DFT results

## rock-salt silver chloride [Fm-3m], r²SCAN-relaxed geometry
AFQMC, under hydrostatic pressure results
remark: in a supercell of 8 atoms, carried to the infinite crystal by the RPA
bulk modulus: 54 GPa
experimental value: bulk modulus = 44.19 GPa (rock salt, single crystal, 293 K, adiabatic, ultrasonic pulse)